Simulation summary

According to r2SCAN, La$_5$YCu$_6$ (space group Immm) has a CIELAB lightness of 75, a redness (a*) of 1, a colour coordinate b* of -4 and a CIELAB chroma C* of 4. At the r2SCAN + SOC level, Lu$_2$S$_2$BrCl (space group Pmm2) shows a spin-orbit-induced spin splitting in the valence band of 0.00 meV and a CB spin splitting of 0.00 meV. At the r2SCAN level, the 193Ir Mössbauer spectrum of Mn$_3$Ir (space group Cmcm) shows a mean isomer shift δ with respect to metallic iridium of 0.84 mm/s. According to r2SCAN, Zr$_6$P$_2$O (space group C2/m) (remark: metallic, and in good metals electrons carry most of the heat) has a ratio of bulk modulus to shear modulus of 1.99, a v$_l$ of 6.15 km s⁻¹, a transverse sound velocity of 3.37 km s⁻¹, a mean sound velocity v$_m$ of 3.76 km s⁻¹, a T$_D$ of 429 K and a minimum lattice thermal conductivity κ$_{min}$ of 1.1 W m⁻¹ K⁻¹. According to r2SCAN, SrAg$_8$In$_4$ (space group I4/mmm) has a bare plasma frequency ω$_{pl}$ of 5.40 eV, a root-mean-square Fermi velocity of 8.77 ×10⁵ m/s, a ρ·λ of 15.9 ×10⁻¹⁶ Ω m², a minimum plasma energy ħω_p of 4.84 eV, a highest plasma frequency ω$_p$ in any direction of 6.36 eV and a resistivity scaling figure of merit ρλ for the best axis of 11.8 ×10⁻¹⁶ Ω m². According to r2SCAN+rVV10, Ba$_2$In$_2$Bi$_2$As (space group C2/m) has an average Ba Bader charge of 1.25 e, an average In Bader charge of 0.15 e, an average Bi Bader charge of -0.70 e and an average As Bader charge of -1.41 e. At the r2SCAN+rVV10 level, C24H32CdN4O14S2 (space group P-1) shows a density-of-states mass of conduction electrons of 11 m_e, a 300 K effective density of conduction-band states N$_C$ of 9.4e+20 per cm³, an energy separation between the two lowest conduction bands of 0.07 eV, a valence band DOS mass of 19 m_e, a 300 K effective density of valence-band states N$_V$ of 2e+21 per cm³ and a splitting of the top two valence bands of 0.56 eV. According to HSE06, CaFe$_5$O$_7$ (space group Cmcm) has a calculated bandgap of 1.67 eV. According to r2SCAN+U, Ce2I3Cl3 (space group P-6) has a centre of gravity of the occupied Cl 3p states with respect to the top of the valence band of -2.80 eV. According to r2SCAN, V12IrAl3 (space group Pmmm) has a V 3d PDOS at E$_F$ (states/eV/V atom) of 1.34, an Ir 5d PDOS at E$_F$ (states/eV/Ir atom) of 0.18 and an Al 3p PDOS at E$_F$ (states/eV/Al atom) of 0.22. At the r2SCAN+rVV10 level, CaLa$_4$Sb$_5$ (space group Immm) shows an average Ca Bader charge of 1.43 e, an average La Bader charge of 1.59 e and an average Sb Bader charge of -1.56 e. At the r2SCAN+rVV10 level, C$_{10}$H$_{11}$BrO (space group P2$_1$) shows a splitting of the top two valence bands of 0.00 eV.